1. Au₄Mn (No. 87): PBEsol DOS near EF (about ±0.2 eV) 0.305 states/eV per atom, degree of spin polarisation around EF -4.97 %, maximum local spin moment 3.931 μB; vs experimental value: ordered moment = 4.15 μB (for Mn, ordered alloy)
2. LaLu, (11-20)-oriented film, thickness ≈ 11 Å: optB88-vdW DOS near EF (about ±0.2 eV) 1.652 states/eV per atom
3. Nb3Te4 (P63/m), (0001) surface, 3.7 Å film: r2SCAN DOS near EF (about ±0.2 eV) 0.650 states/eV per atom
4. TiPtSi2 (Pmc21), (010) surface, 9.4 Å film: PBE DOS near EF (about ±0.2 eV) 0.578 states/eV per atom
5. fcc Cu(110) surface, 18.9-Å-thick slab: PBEsol DOS near EF (about ±0.2 eV) 0.294 states/eV per atom
6. 1T-TiSe2 (P-3m1), sheet, 3 layers: LDA (VWN) DOS near EF (about ±0.2 eV) 0.317 states/eV per atom
7. rock-salt HfN(001) surface (No. 225), 20.4-Å-thick slab: r2SCAN DOS near EF (about ±0.2 eV) 0.290 states/eV per atom
8. C₂TaZr(110) surface (No. 123), 4.6-Å-thick slab: PBEsol DOS near EF (about ±0.2 eV) 0.323 states/eV per atom
9. HfTaNbC3 (P3m1), (11-20) surface, 9.5 Å film: PBEsol DOS near EF (about ±0.2 eV) 0.344 states/eV per atom
10. WMoN2 (P-6m2), (11-20) surface, 7.1 Å film: PBE DOS near EF (about ±0.2 eV) 0.606 states/eV per atom
11. Al₃Ta, (100)-oriented film, ≈8 Å thick, Al → Pd substitution at the outermost Al sites: PBEsol DOS near EF (about ±0.2 eV) 0.842 states/eV per atom
12. hexagonal Pd₂Si(10-10) surface, 11.2-Å-thick slab: revPBE DOS near EF (about ±0.2 eV) 0.259 states/eV per atom
13. Co₂ScSi₂(100) surface (No. 139), 3.7-Å-thick slab: PBEsol DOS near EF (about ±0.2 eV) 0.906 states/eV per atom
14. TaWS4 (Cm), sheet, 2 layers: vdW-DF-cx DOS near EF (about ±0.2 eV) 0.304 states/eV per atom
15. tetragonal AsFe₂(100) surface (No. 129), 9.2-Å-thick slab: PBEsol DOS near EF (about ±0.2 eV) 0.923 states/eV per atom, degree of spin polarisation around EF -50.40 %, maximum local spin moment 2.638 μB
16. CdI2-type Te₂V, 2D sheet, 3 ML: LDA DOS near EF (about ±0.2 eV) 0.853 states/eV per atom, maximum local spin moment 0.000 μB
17. Ge₂NiPd(100) surface (No. 31), 8.8-Å-thick slab: PBEsol DOS near EF (about ±0.2 eV) 0.490 states/eV per atom
18. MoPt2-type Ni₂V(001) surface, 3.8-Å-thick slab: PBEsol DOS near EF (about ±0.2 eV) 2.024 states/eV per atom
19. NRe₃(11-20) surface (No. 187), 4.2-Å-thick slab: r2SCAN DOS near EF (about ±0.2 eV) 1.007 states/eV per atom
20. AuLi₂Sn (No. 216): PBE+D3 DOS near EF (about ±0.2 eV) 0.239 states/eV per atom, Fermi-surface average of vF 11.10 10⁵ m/s
21. Se₂Zr (No. 194): PBE (remark: doubtful) DOS near EF (about ±0.2 eV) 0.241 states/eV per atom
22. MnP-type PtSi(001) surface, 9.0-Å-thick slab: PBE DOS near EF (about ±0.2 eV) 0.396 states/eV per atom
23. SiTa₂(101) surface (No. 140), 3.9-Å-thick slab: PBE DOS near EF (about ±0.2 eV) 0.820 states/eV per atom
24. CSiTi₂(100) surface (No. 31), 8.9-Å-thick slab: PBEsol DOS near EF (about ±0.2 eV) 0.436 states/eV per atom
25. ordered W₀.₂₅Mo₀.₇₅(0001) surface (No. 166), 5.4-Å-thick slab: rSCAN DOS near EF (about ±0.2 eV) 1.069 states/eV per atom
26. AlB2-type B₂Hf(11-20) surface, 9.4-Å-thick slab: r2SCAN DOS near EF (about ±0.2 eV) 0.435 states/eV per atom
27. FeNi(001) surface (No. 66), 3.7-Å-thick slab: PBE DOS near EF (about ±0.2 eV) 1.239 states/eV per atom, degree of spin polarisation around EF -74.17 %, maximum local spin moment 2.916 μB
28. Mg5Ge (R32), (10-10) surface, 6.3 Å film: PBE DOS near EF (about ±0.2 eV) 0.464 states/eV per atom
29. As₂CuNiSr(100) surface (No. 119), 6.2-Å-thick slab: PBEsol DOS near EF (about ±0.2 eV) 0.561 states/eV per atom
30. MoTa(100) surface (No. 65), 8.0-Å-thick slab: PBEsol DOS near EF (about ±0.2 eV) 1.115 states/eV per atom
31. Hf₂NiRu(110) surface (No. 123), 6.7-Å-thick slab: WC DOS near EF (about ±0.2 eV) 0.669 states/eV per atom
32. LaIrSi3 (I4mm), (100) surface, 8.5 Å film: LDA DOS near EF (about ±0.2 eV) 0.483 states/eV per atom